Task: estimate the HSE06 with independent particles, at 589 nm result for chalcopyrite BeSiN2 [I-42d] (wavelength: 589).
Answer: n at 589 nm (HSE06, for ħω < direct E_g) 2.03 and Δn at 589 nm (HSE06 bands, for hν < direct E_g) 0.001